Simulation summary

Compound & Symmetry & Theory & Remark & Mixing energy relative to ZrO2 and HfO2 in the P42/nmc structure [meV/atom] \\
\hline
HfZrO4 & I4_1/a, #88 & r2SCAN & doubtful: it includes the strain energy of another functional's geometry & 0.862 \\